Simulation summary

cubic TaSi4N7 in F-43m / HSE06 / heat of formation -0.99 eV/atom
trigonal KAg(CN)2 in P-31c / r2SCAN / heat of formation -0.05 eV/atom; vs observed: formation enthalpy = -16.3 kJ/mol (298.15 K)
In in Cmcm / r2SCAN+rVV10 / heat of formation -0.01 eV/atom
cubic PdSiTe in P213 / r2SCAN / heat of formation -0.25 eV/atom
orthorhombic antimony trioxide (Sb2O3) in Pnma / r2SCAN / heat of formation -1.39 eV/atom; vs observed: Sb4O6 (solid II): formation enthalpy = -1440.6 kJ/mol (298 K)
orthorhombic BiInF6 (bismuth indium fluoride) in Pmc21 / r2SCAN+rVV10 / heat of formation -2.73 eV/atom
tetragonal Cu3FeS4 (copper iron sulfide) in I-42m / r2SCAN+rVV10 / heat of formation -0.40 eV/atom
orthorhombic lithium tetrafluoroaurate (LiAuF4) in Cmc21 / r2SCAN+rVV10 / heat of formation -1.89 eV/atom
Cd2Zn2TeSe3 in C2 / r2SCAN+rVV10 / heat of formation -0.70 eV/atom
tetragonal MoCuSi (molybdenum copper silicide) in P4/nmm / r2SCAN / heat of formation -0.18 eV/atom
Bi3CuO5 in P21/m / r2SCAN+U+rVV10 / heat of formation -1.15 eV/atom
LaYSe3 in Pnma, no spin / r2SCAN+rVV10 / heat of formation -2.29 eV/atom
rhombohedral Mg13GaTe7Se7 in R3 / HSEsol / heat of formation -1.10 eV/atom
Ba2Ti5O7N2 in Fmm2 / r2SCAN / heat of formation -2.94 eV/atom
triclinic Tl8Al4Si2Te3Se11 in P1 / r2SCAN+rVV10 / heat of formation -0.63 eV/atom
monoclinic MnSn3O8 (manganese tin oxide) in P2/c / r2SCAN+rVV10 / heat of formation -1.95 eV/atom
tetragonal Li5IrSn2 intermetallic in P-4m2 / r2SCAN / heat of formation -0.41 eV/atom
tetragonal BaTa7Ru4 intermetallic in P4/nmm / r2SCAN / heat of formation -0.17 eV/atom
Eu2BeSi3 in P63/mmc / r2SCAN / heat of formation -0.51 eV/atom
monoclinic Pt3Rh6Se16 (platinum rhodium selenide) in P2/m / r2SCAN+rVV10 / heat of formation -0.45 eV/atom
monoclinic Sr2HfTiO6 (strontium hafnium titanium oxide) in P21/c / r2SCAN / heat of formation -3.54 eV/atom
triclinic K3Y3AgMg4GaSe3S9 in P1 / r2SCAN / heat of formation -1.71 eV/atom
orthorhombic zinc silicon nitride in Pna21 / r2SCAN+rVV10 / heat of formation -1.02 eV/atom
BaIr4Bi12 in Im-3 / r2SCAN+rVV10 / heat of formation -0.19 eV/atom